Simulation summary

We ran r²SCAN on HSE06 geometries on F on O's site next to Sn on Hf's site in monoclinic HfO2 (P21/c) (charge 0, spin 1/2, on the O site with 3 Hf at a mean 2.08 Å, about C1 symmetry, nucleus: O with 3 Hf at 2.09 to 2.20 Å, 2.55 Å from the atom with the most spin) (remark: this charge is never the stable one) and found that its ¹⁷O quadrupole coupling constant is 0.91 MHz and its N↑ − N↓ in the atom's Voronoi cell is 0.071 electrons.
We ran r²SCAN on HSE06 geometries on Y replacing Hf in HfZrO4 (Pc, #7) (polar orthorhombic phase, Hf and Zr in alternate (001) planes, charge +1, spin 1, about C1 symmetry, nucleus: O with 1 Hf at 2.01 Å, 1 Zr at 2.13 Å and 1 Y at 2.40 Å, 2.36 Å from the atom with the most spin) (remark: a lower, rearranged state exists; the defect's images may have set the spin's place) and found that its ¹⁷O quadrupole coupling constant is -4.92 MHz and its N↑ − N↓ in the atom's Voronoi cell is 0.320 electrons.
We ran r²SCAN on HSE06 geometries on a complex of Ga replacing Al and La replacing Al in α-Al2O3 (charge +2, spin 1, about C1 symmetry, nucleus: O with 3 Al at 1.86 to 1.95 Å, 1 O at 2.11 Å and 1 La at 2.23 Å, 5.31 Å from the atom with the most spin) and found that its ¹⁷O quadrupole coupling constant is -4.38 MHz and its N↑ − N↓ in the atom's Voronoi cell is 0.319 electrons.
When Nb replacing Mg in MgO (charge +1, spin 1, about D4h symmetry, nucleus: O with 1 Nb at 2.11 Å and 5 Mg at 2.12 to 2.15 Å, 2.11 Å from the atom with the most spin, mean of 4 alike) is calculated with r²SCAN on HSE06 geometries, the ¹⁷O quadrupole coupling constant is 1.13 MHz and the N↑ − N↓ in the atom's Voronoi cell is 0.059 electrons.
We ran r²SCAN on HSE06 geometries on a complex of Al replacing Si and P replacing Si in zircon-type HfSiO4 (charge +1, spin 1/2, about Cs symmetry, nucleus: O with 1 Si at 1.63 Å and 2 Hf at 2.11 to 2.31 Å, 2.77 Å from the atom with the most spin, mean of 2 alike) and found that its ¹⁷O quadrupole coupling constant is 2.61 MHz and its N↑ − N↓ in the atom's Voronoi cell is 0.041 electrons.
We ran r²SCAN on HSE06 geometries on a complex of Al replacing La and Al replacing La in hexagonal La2O3 (charge +1, spin 1/2, about C1 symmetry, nucleus: O with 4 La at 2.37 to 2.48 Å, 2.96 Å from the atom with the most spin) and found that its ¹⁷O quadrupole coupling constant is -0.83 MHz and its N↑ − N↓ in the atom's Voronoi cell is 0.035 electrons.
We ran hybrid DFT (HSE06) on a complex of C replacing O and Fe replacing Ga in beta-Ga2O3 (C2/m, #12) (charge +3, spin 2, on the Ga site with 6 O at a mean 2.00 Å and the O site with 3 Ga at a mean 1.87 Å, about Cs symmetry, nucleus: O with 3 Ga at 1.93 to 2.03 Å and 1 Fe at 1.97 Å, 1.97 Å from the atom with the most spin, mean of 2 alike) (remark: the sign means little, as η is near 1) and found that its ¹⁷O quadrupole coupling constant is -1.67 MHz and its η_EFG is 0.92.
We ran r²SCAN on HSE06 geometries on a complex of Ge replacing Si and Sn replacing Si in α-quartz SiO2 (P3221, #154) (charge -1, spin 1/2, about C1 symmetry, nucleus: O with 1 Ge at 1.71 Å and 1 Sn at 2.08 Å, 2.08 Å from the atom with the most spin) (remark: a lower, rearranged state exists; the sign means little, as η is near 1) and found that its ¹⁷O quadrupole coupling constant is 5.63 MHz.
When a complex of Cu replacing Zn and Mg replacing Zn in ZnO (charge +1, spin 1, about C1 symmetry, nucleus: O with 1 Cu at 1.90 Å and 3 Zn at 2.04 to 2.05 Å, 1.9 Å from the atom with the most spin) is calculated with r²SCAN on HSE06 geometries, the ¹⁷O quadrupole coupling constant is -3.89 MHz and the N↑ − N↓ in the atom's Voronoi cell is 0.221 electrons.
We ran hybrid DFT (HSE06) on F on O's site next to P on Si's site in ZrSiO4 (I41/amd) (charge -1, spin 1/2, about C1 symmetry, nucleus: O with 1 Si at 1.62 Å and 2 Zr at 2.21 to 2.24 Å, 5.65 Å from the atom with the most spin) (remark: this charge is never the stable one; the sign means little, as η is near 1) and found that its ¹⁷O quadrupole coupling constant is -2.85 MHz and its η_EFG is 0.94.
We ran r²SCAN on HSE06 geometries on a complex of Ca replacing Y and Hf replacing Y in bixbyite Y2O3 (charge +1, spin 1/2, on the Y site with 6 O at a mean 2.28 Å and the Y site with 6 O at a mean 2.28 Å, about C1 symmetry, nucleus: O with 4 Y at 2.22 to 2.37 Å, 2.99 Å from the atom with the most spin) and found that its ¹⁷O quadrupole coupling constant is 1.28 MHz and its N↑ − N↓ in the atom's Voronoi cell is 0.065 electrons.
When a complex of Mg replacing Zr and N replacing O in monoclinic ZrO2 (P21/c, #14) (charge 0, spin 1/2, on the O site with 3 Zr at a mean 2.09 Å, about C1 symmetry, nucleus: O with 3 Zr at 2.15 to 2.22 Å and 1 Mg at 2.28 Å, 2.68 Å from the atom with the most spin) is calculated with r²SCAN on HSE06 geometries (remark: the sign means little, as η is near 1), the ¹⁷O quadrupole coupling constant is 0.80 MHz.
When a complex of N replacing O and Ti replacing In in bixbyite In2O3 (Ia-3, #206) (charge +1, spin 1/2, on the In site with 6 O at a mean 2.19 Å, about C1 symmetry, nucleus: O with 3 In at 2.12 to 2.25 Å and 1 Ti at 2.14 Å, 2.58 Å from the atom with the most spin) is calculated with r²SCAN on HSE06 geometries (remark: this charge is never the stable one), the ¹⁷O quadrupole coupling constant is -2.02 MHz and the N↑ − N↓ in the atom's Voronoi cell is 0.099 electrons.
We ran r²SCAN on HSE06 geometries on Bi replacing Si in sinoite (Si2N2O) (charge -2, spin 1/2, about C1 symmetry, nucleus: O with 1 Si at 1.60 Å and 1 Bi at 2.08 Å, 2.08 Å from the atom with the most spin) (remark: this charge is never the stable one) and found that its ¹⁷O quadrupole coupling constant is 3.85 MHz and its N↑ − N↓ in the atom's Voronoi cell is 0.034 electrons.